{"formula": "MgCo2O4", "sg": "P2/m", "case": "(10-2) surface plane, ISPIN = 1", "xc": "DFT (r2SCAN)", "surface energy γ [J/m2]": 1.6}